Relaxed structures from a DFT study of In on Zn's site at the Se core of the 30° Shockley partial in ZnSe (F-43m)

They can include metastable forms and reference structures, such as a clean host or a free molecule. Learned potentials proposed many of the starting structures, and made any amorphous part.

The defect in the dipole's cell (InSe288Zn287, charge +3), relaxed in r2SCAN:
576
Lattice="21.4935 -19.6491 0.9503 20.2659 19.6491 -1.1305 0 0 16.0278" pbc="T T T"
Zn 27.237 10.253 -0.552
Se 11.012 9.397 -0.507
Se 27.219 12.693 -0.529
Se 15.709 6.13 -0.35
Zn 24.964 6.972 -0.42
Se 17.994 9.396 -0.372
Se 24.939 9.415 -0.447
Zn 13.339 10.205 -0.421
Zn 20.309 10.215 -0.382
Se 13.354 12.672 -0.427
Se 20.309 12.669 -0.368
Zn 15.684 13.475 -0.365
Zn 22.62 13.496 -0.415
Se 22.657 15.95 -0.351
Zn 15.797 3.681 -0.26
Zn 22.738 3.686 -0.258
Se 22.672 6.132 -0.346
Zn 18.028 6.943 -0.331
Zn 18.067 16.767 -0.286
Se 20.447 2.854 -0.225
Se 25.25 -0.429 -0.061
Zn 13.703 0.432 -0.061
Zn 20.609 0.408 -0.075
Zn 27.494 0.464 -0.088
Se 23.121 -3.688 0.102
Zn 18.449 -2.863 0.079
Zn 25.431 -2.886 0.133
Se 30.2 -3.629 0.241
Zn 11.498 -2.934 0.215
Se 27.865 -6.955 0.27
Zn 30.183 -6.127 0.342
Zn 9.245 -6.11 0.455
Se 9.184 -3.648 0.45
Zn 32.549 -2.91 0.574
Se 37.228 -3.711 0.653
Zn 4.703 -2.871 0.693
Se 4.881 -0.41 0.797
Se 32.764 -0.415 0.844
Se 39.695 -0.422 0.793
Zn 37.413 0.423 0.845
Zn 2.579 0.427 0.906
Se 37.591 2.87 1.048
Zn 5.116 3.694 1.202
Zn 33.084 3.795 1.187
Se 33.07 6.213 1.241
Zn 30.738 0.671 1.399
Se 30.757 3.036 1.442
Zn 28.416 7.027 1.441
Se 28.408 9.457 1.438
Zn 7.51 6.92 1.461
Zn 26.058 13.473 1.494
Se 9.92 2.922 1.555
Se 12.204 6.131 1.585
Se 26.138 6.159 1.579
Zn 14.536 6.943 1.642
Se 14.507 9.398 1.591
Se 21.465 9.395 1.621
Zn 16.831 10.208 1.629
Zn 23.769 10.216 1.564
Se 16.839 12.666 1.638
Se 23.756 12.664 1.583
Zn 19.159 13.486 1.641
Zn 12.314 3.69 1.679
Zn 26.169 3.722 1.661
Se 19.195 6.126 1.68
Zn 21.501 6.946 1.655
Se 19.207 15.943 1.707
Zn 21.525 16.781 1.668
Se 16.968 2.859 1.762
Se 23.906 2.854 1.752
Zn 19.278 3.677 1.768
Se 14.845 -0.415 1.95
Se 21.786 -0.423 1.938
Se 28.709 -0.41 1.941
Zn 17.152 0.414 1.922
Zn 24.07 0.411 1.923
Se 24.274 -16.773 2.108
Zn 19.648 -15.942 2.128
Se 19.625 -3.682 2.087
Zn 14.979 -2.869 2.118
Zn 21.934 -2.875 2.088
In 10.135 0.367 2.055
Se 19.708 -13.492 2.204
Zn 22.029 -12.673 2.198
Se 22.047 -10.219 2.217
Zn 17.418 -9.39 2.233
Zn 24.368 -9.417 2.245
Se 24.358 -6.955 2.204
Se 17.382 -6.942 2.203
Zn 19.695 -6.134 2.174
Se 12.672 -3.689 2.225
Se 26.639 -3.683 2.159
Zn 28.959 -2.896 2.201
Se 26.67 -13.506 2.252
Zn 15.125 -12.636 2.273
Se 15.103 -10.198 2.295
Zn 26.676 -6.156 2.258
Zn 12.734 -6.145 2.296
Se 29.024 -10.26 2.356
Zn 10.451 -9.382 2.428
Zn 31.34 -9.428 2.433
Se 10.421 -6.937 2.435
Se 31.351 -6.949 2.366
Zn 33.686 -6.17 2.522
Zn 8.077 -2.928 2.537
Se 33.729 -3.693 2.579
Se 5.788 -3.732 2.693
Zn 36.08 -2.895 2.658
Se 36.231 -0.429 2.83
Zn 40.873 0.422 2.796
Zn 5.93 0.453 2.845
Se 1.412 -0.408 2.909
Zn 33.986 0.467 2.866
Zn 36.479 3.723 3.061
Se 8.069 -0.585 3.184
Se 6.279 2.866 3.228
Se 34.155 2.893 3.169
Zn 31.914 7.013 3.258
Se 29.594 6.232 3.429
Zn 8.628 3.608 3.536
Zn 29.557 3.822 3.461
Se 8.682 6.074 3.493
Se 11.008 9.386 3.502
Zn 27.236 10.233 3.458
Se 27.226 12.672 3.482
Zn 11.008 6.917 3.578
Zn 24.964 6.965 3.587
Se 17.99 9.393 3.636
Se 24.936 9.407 3.56
Zn 13.334 10.199 3.588
Zn 20.305 10.212 3.626
Se 13.35 12.666 3.58
Se 20.303 12.665 3.641
Zn 15.68 13.472 3.641
Zn 22.613 13.49 3.597
Se 13.471 2.85 3.714
Se 27.338 2.886 3.669
Zn 22.741 3.685 3.748
Se 15.706 6.128 3.658
Se 22.671 6.129 3.66
Zn 18.026 6.941 3.677
Se 22.644 15.945 3.666
Zn 18.058 16.766 3.716
Se 20.451 2.853 3.78
Zn 15.798 3.68 3.751
Se 18.328 -0.415 3.93
Se 25.247 -0.43 3.945
Zn 20.623 0.408 3.926
Zn 27.491 0.461 3.918
Zn 13.779 0.422 3.975
Se 20.785 -16.776 4.124
Zn 23.112 -15.948 4.116
Se 16.155 -3.684 4.115
Se 23.118 -3.689 4.107
Zn 18.46 -2.865 4.08
Zn 25.429 -2.888 4.139
Se 23.181 -13.495 4.2
Zn 18.566 -12.662 4.212
Se 18.568 -10.212 4.234
Zn 20.885 -9.401 4.217
Se 20.861 -6.947 4.183
Zn 16.22 -6.136 4.205
Zn 23.178 -6.148 4.197
Se 30.199 -3.628 4.247
Se 11.503 -0.471 4.174
Se 16.248 -13.482 4.265
Zn 25.506 -12.687 4.254
Se 25.534 -10.227 4.26
Zn 13.944 -9.398 4.306
Zn 27.859 -9.427 4.344
Se 13.912 -6.954 4.282
Se 27.864 -6.952 4.278
Zn 30.182 -6.126 4.349
Zn 11.537 -2.949 4.263
Se 11.63 -10.206 4.403
Zn 9.277 -6.204 4.485
Se 9.251 -3.763 4.526
Zn 32.549 -2.909 4.58
Se 37.221 -3.714 4.658
Zn 4.683 -2.873 4.72
Se 32.764 -0.414 4.848
Se 39.685 -0.421 4.779
Zn 37.404 0.425 4.842
Se 4.807 -0.41 4.875
Zn 2.515 0.431 4.951
Se 37.586 2.871 5.054
Zn 5.1 3.688 5.231
Zn 33.083 3.793 5.193
Se 33.068 6.211 5.248
Zn 30.737 0.668 5.403
Se 30.756 3.033 5.449
Zn 28.415 7.01 5.448
Se 28.409 9.437 5.446
Zn 7.508 6.916 5.475
Zn 26.06 13.452 5.5
Se 9.902 2.751 5.58
Se 12.19 6.091 5.593
Se 26.134 6.151 5.586
Se 14.498 9.382 5.599
Se 21.463 9.393 5.627
Zn 16.822 10.198 5.637
Zn 23.769 10.21 5.57
Se 16.829 12.657 5.645
Se 23.754 12.656 5.59
Zn 19.148 13.478 5.649
Zn 12.245 3.634 5.688
Zn 26.168 3.715 5.668
Se 19.198 6.128 5.686
Zn 14.518 6.922 5.651
Zn 21.504 6.946 5.662
Se 19.184 15.935 5.714
Zn 21.495 16.774 5.677
Se 16.982 2.861 5.766
Se 23.905 2.851 5.759
Zn 19.288 3.682 5.773
Se 21.786 -0.423 5.948
Se 28.707 -0.411 5.948
Zn 17.212 0.42 5.935
Zn 24.07 0.408 5.931
Se 14.93 -0.425 5.965
Se 24.256 -16.772 6.127
Zn 19.643 -15.94 6.133
Se 19.626 -3.681 6.095
Zn 15.024 -2.877 6.126
Zn 21.935 -2.874 6.096
Se 19.704 -13.49 6.209
Zn 22.025 -12.671 6.203
Se 22.043 -10.217 6.223
Zn 17.416 -9.39 6.24
Se 24.355 -6.954 6.213
Se 17.381 -6.941 6.212
Zn 19.694 -6.133 6.181
Se 12.738 -3.734 6.232
Se 26.637 -3.682 6.166
Zn 28.958 -2.897 6.208
Zn 10.261 0.391 6.154
Se 26.665 -13.51 6.268
Zn 15.123 -12.639 6.279
Se 15.101 -10.2 6.304
Zn 24.365 -9.415 6.258
Zn 12.765 -6.183 6.305
Zn 26.674 -6.155 6.266
Se 29.021 -10.263 6.364
Zn 10.47 -9.458 6.431
Zn 31.337 -9.431 6.44
Se 10.47 -7.029 6.436
Se 31.349 -6.952 6.373
Zn 33.683 -6.172 6.529
Se 33.725 -3.695 6.585
Zn 8.108 -3.07 6.583
Se 5.785 -3.748 6.705
Zn 36.075 -2.895 6.664
Se 36.227 -0.428 6.832
Zn 40.812 0.429 6.801
Se 1.334 -0.415 6.921
Zn 5.814 0.452 6.932
Zn 33.983 0.467 6.872
Zn 36.474 3.724 7.068
Se 8.055 -0.607 7.231
Se 6.29 2.844 7.24
Se 34.151 2.894 7.178
Zn 31.917 7.002 7.275
Se 29.594 6.227 7.439
Zn 8.677 3.579 7.528
Zn 29.558 3.818 7.47
Se 8.683 6.052 7.49
Se 11.005 9.38 7.506
Zn 27.234 10.218 7.465
Se 27.228 12.656 7.487
Zn 11.005 6.909 7.577
Zn 24.963 6.96 7.595
Se 17.989 9.392 7.643
Se 24.934 9.401 7.567
Zn 13.331 10.195 7.594
Zn 20.303 10.207 7.634
Se 13.346 12.663 7.587
Se 20.296 12.659 7.647
Zn 15.675 13.469 7.649
Zn 22.605 13.476 7.604
Se 13.484 2.852 7.707
Se 27.338 2.883 7.677
Se 15.709 6.129 7.663
Se 22.671 6.128 7.667
Zn 18.027 6.941 7.683
Se 22.616 15.929 7.668
Zn 18.046 16.766 7.726
Se 20.454 2.855 7.789
Zn 15.802 3.683 7.751
Zn 22.743 3.684 7.756
Zn 13.811 0.428 7.95
Zn 20.632 0.41 7.943
Zn 27.491 0.459 7.926
Se 11.561 -0.486 8.027
Se 18.341 -0.413 7.96
Se 25.246 -0.43 7.954
Se 20.769 -16.772 8.134
Zn 23.096 -15.939 8.13
Se 16.169 -3.685 8.14
Se 23.116 -3.687 8.116
Zn 18.47 -2.863 8.095
Zn 25.428 -2.887 8.147
Se 23.174 -13.489 8.209
Zn 18.563 -12.66 8.219
Se 18.564 -10.21 8.242
Zn 20.882 -9.4 8.225
Se 20.858 -6.945 8.192
Zn 16.227 -6.136 8.221
Zn 23.175 -6.146 8.206
Zn 11.595 -2.943 8.237
Se 16.244 -13.481 8.274
Zn 25.504 -12.694 8.271
Se 25.532 -10.232 8.27
Zn 13.946 -9.404 8.322
Se 13.922 -6.961 8.308
Se 27.862 -6.954 8.285
Se 30.198 -3.629 8.254
Se 11.635 -10.22 8.433
Zn 27.857 -9.43 8.352
Zn 30.181 -6.128 8.356
Zn 9.304 -6.324 8.463
Se 9.355 -3.897 8.461
Zn 32.548 -2.909 8.588
Se 37.212 -3.716 8.665
Zn 4.648 -2.902 8.726
Se 39.662 -0.422 8.796
Se 4.657 -0.437 8.869
Se 32.767 -0.415 8.857
Zn 37.386 0.425 8.853
Zn 2.405 0.455 8.956
Se 37.578 2.872 9.062
Zn 5.117 3.662 9.247
Zn 33.083 3.794 9.206
Se 33.069 6.211 9.268
Zn 30.739 0.668 9.414
Se 30.756 3.033 9.459
Zn 7.512 6.902 9.473
Zn 28.416 7.012 9.457
Se 28.411 9.44 9.456
Zn 26.07 13.478 9.503
Se 9.964 2.798 9.568
Se 12.205 6.119 9.595
Se 26.136 6.152 9.595
Se 14.503 9.392 9.605
Se 21.468 9.396 9.634
Zn 16.826 10.202 9.644
Zn 23.773 10.217 9.577
Se 23.765 12.665 9.593
Se 8.137 -0.606 9.689
Zn 12.283 3.668 9.683
Zn 26.169 3.717 9.677
Se 19.2 6.129 9.692
Zn 14.531 6.936 9.656
Zn 21.505 6.948 9.669
Se 16.829 12.66 9.652
Zn 19.147 13.478 9.657
Se 19.178 15.934 9.721
Zn 21.488 16.771 9.687
Se 16.979 2.864 9.772
Se 23.906 2.853 9.768
Zn 19.285 3.682 9.78
Zn 24.073 0.41 9.943
Se 14.899 -0.414 9.982
Se 21.788 -0.422 9.964
Se 28.708 -0.411 9.956
Zn 10.389 0.404 9.954
Zn 17.187 0.422 9.95
Se 24.249 -16.766 10.134
Zn 19.632 -15.935 10.143
Se 19.628 -3.68 10.112
Zn 15.018 -2.864 10.139
Zn 21.936 -2.873 10.107
Se 19.7 -13.486 10.217
Zn 22.02 -12.668 10.214
Se 22.041 -10.214 10.231
Se 24.354 -6.953 10.219
Se 17.383 -6.941 10.229
Zn 19.695 -6.133 10.193
Se 26.637 -3.682 10.173
Zn 28.958 -2.897 10.215
Se 26.668 -13.531 10.278
Zn 15.123 -12.638 10.292
Se 15.102 -10.2 10.322
Zn 17.416 -9.389 10.252
Zn 24.364 -9.415 10.265
Zn 12.758 -6.162 10.316
Zn 26.673 -6.155 10.272
Se 12.73 -3.712 10.25
Se 29.022 -10.273 10.367
Zn 31.336 -9.435 10.444
Se 31.348 -6.955 10.379
Zn 8.14 -3.046 10.389
Zn 10.471 -9.448 10.457
Se 10.469 -7.018 10.472
Zn 33.682 -6.173 10.536
Se 33.724 -3.696 10.593
Se 5.814 -3.719 10.688
Zn 36.074 -2.895 10.675
Zn 5.878 0.413 10.819
Zn 40.791 0.432 10.82
Se 1.302 -0.419 10.941
Se 36.228 -0.429 10.85
Zn 33.984 0.466 10.885
Zn 36.474 3.724 11.08
Se 6.346 2.792 11.232
Se 34.152 2.892 11.189
Zn 31.914 7.018 11.291
Se 29.595 6.233 11.449
Zn 8.721 3.578 11.517
Zn 29.559 3.823 11.479
Se 8.69 6.056 11.491
Se 11.008 9.387 11.512
Zn 27.237 10.242 11.467
Se 27.232 12.681 11.489
Zn 11.009 6.917 11.579
Zn 24.965 6.969 11.602
Se 17.993 9.395 11.649
Se 24.939 9.41 11.573
Zn 13.334 10.2 11.6
Zn 20.307 10.211 11.64
Se 13.349 12.667 11.594
Zn 22.613 13.487 11.605
Se 13.479 2.862 11.715
Se 27.34 2.887 11.686
Se 15.712 6.131 11.67
Se 22.673 6.131 11.675
Zn 18.03 6.943 11.69
Se 20.303 12.664 11.652
Zn 15.678 13.472 11.657
Se 22.64 15.938 11.663
Zn 18.053 16.766 11.739
Se 20.451 2.855 11.797
Zn 15.798 3.681 11.757
Zn 22.741 3.686 11.764
Zn 13.703 0.422 11.942
Zn 27.494 0.462 11.935
Se 11.419 -0.431 12.002
Se 18.325 -0.412 11.971
Se 25.249 -0.429 11.964
Zn 20.62 0.41 11.953
Se 20.765 -16.77 12.139
Zn 23.093 -15.937 12.139
Se 23.119 -3.687 12.125
Zn 18.461 -2.862 12.107
Se 23.173 -13.487 12.215
Zn 18.564 -12.66 12.23
Zn 20.884 -9.4 12.234
Se 20.861 -6.946 12.201
Zn 16.22 -6.129 12.232
Zn 23.177 -6.145 12.213
Se 16.156 -3.678 12.155
Zn 11.525 -2.888 12.214
Zn 25.43 -2.886 12.156
Se 16.246 -13.482 12.285
Zn 25.506 -12.697 12.274
Se 18.567 -10.21 12.252
Se 25.534 -10.235 12.274
Zn 13.943 -9.39 12.333
Se 27.863 -6.955 12.29
Se 13.912 -6.946 12.322
Se 30.199 -3.629 12.261
Zn 27.858 -9.431 12.353
Zn 30.182 -6.128 12.362
Se 9.259 -3.749 12.42
Se 11.631 -10.201 12.46
Zn 9.281 -6.185 12.452
Zn 32.548 -2.91 12.596
Se 37.217 -3.714 12.675
Zn 4.675 -2.861 12.72
Se 4.74 -0.413 12.817
Se 39.673 -0.422 12.825
Se 32.766 -0.415 12.867
Zn 2.477 0.435 12.925
Zn 37.396 0.423 12.871
Se 37.583 2.871 13.071
Zn 5.132 3.639 13.224
Zn 33.084 3.797 13.214
Se 33.071 6.215 13.276
Zn 30.741 0.671 13.423
Se 30.757 3.036 13.467
Zn 7.511 6.913 13.464
Zn 28.417 7.029 13.463
Se 28.408 9.459 13.462
Zn 26.063 13.488 13.503
Se 9.961 2.837 13.58
Se 12.211 6.131 13.601
Se 26.138 6.16 13.602
Se 14.509 9.399 13.612
Se 21.468 9.396 13.641
Zn 16.832 10.208 13.65
Zn 23.772 10.22 13.584
Se 23.761 12.666 13.598
Zn 12.279 3.682 13.684
Zn 26.169 3.723 13.683
Se 19.197 6.127 13.7
Zn 14.537 6.943 13.66
Zn 21.503 6.948 13.677
Se 16.838 12.666 13.659
Zn 19.158 13.484 13.662
Se 19.202 15.941 13.727
Zn 21.52 16.777 13.687
Se 8.01 -0.549 13.782
Se 16.97 2.861 13.781
Se 23.906 2.855 13.775
Zn 19.279 3.678 13.788
Zn 10.16 0.413 13.937
Zn 17.143 0.416 13.949
Zn 24.07 0.412 13.948
Se 14.837 -0.409 13.975
Se 21.785 -0.422 13.969
Se 28.71 -0.41 13.963
Se 24.264 -16.772 14.126
Se 19.626 -3.68 14.118
Zn 14.979 -2.86 14.143
Zn 21.935 -2.873 14.114
Zn 19.638 -15.938 14.153
Se 19.704 -13.489 14.226
Zn 22.024 -12.67 14.223
Se 22.045 -10.216 14.238
Se 24.357 -6.953 14.225
Se 17.382 -6.94 14.234
Zn 19.695 -6.133 14.2
Se 12.675 -3.683 14.237
Se 26.64 -3.683 14.18
Zn 28.96 -2.896 14.222
Se 26.676 -13.543 14.27
Zn 15.124 -12.634 14.3
Se 15.103 -10.196 14.328
Zn 17.418 -9.388 14.26
Zn 24.367 -9.414 14.268
Zn 26.677 -6.156 14.279
Zn 12.734 -6.136 14.317
Se 29.022 -10.265 14.371
Zn 31.338 -9.43 14.45
Se 31.35 -6.951 14.386
Zn 8.08 -2.85 14.427
Zn 10.452 -9.377 14.463
Se 10.423 -6.933 14.476
Zn 33.684 -6.17 14.543
Se 33.727 -3.693 14.601
Se 5.803 -3.722 14.69
Zn 36.078 -2.896 14.683
Zn 6.068 0.399 14.823
Zn 40.853 0.425 14.829
Se 1.382 -0.413 14.946
Se 36.23 -0.43 14.861
Zn 33.986 0.465 14.892
Zn 36.478 3.722 15.087
Se 34.156 2.891 15.194
Se 6.313 2.833 15.252
Zn 31.911 7.033 15.289
Zn 8.639 3.641 15.448
Zn 29.559 3.829 15.484
Se 8.689 6.097 15.5
Se 29.595 6.24 15.453
Zn 11.018 6.929 15.583
Se 13.469 2.862 15.724
Se 27.34 2.889 15.691
Se 11.388 -0.458 15.96
Se 18.31 -0.413 15.962
Se 20.783 -16.773 16.143
Zn 23.113 -15.946 16.136
Se 16.14 -3.677 16.149
Se 23.182 -13.493 16.22
Zn 18.567 -12.662 16.237
Zn 20.887 -9.401 16.24
Se 20.864 -6.948 16.206
Zn 16.213 -6.128 16.232
Zn 23.18 -6.147 16.219
Se 16.25 -13.484 16.289
Zn 25.511 -12.695 16.262
Se 18.57 -10.213 16.257
Se 25.536 -10.233 16.276
Zn 13.939 -9.381 16.333
Se 13.901 -6.936 16.315
Se 11.623 -10.183 16.446
Zn 27.861 -9.431 16.361
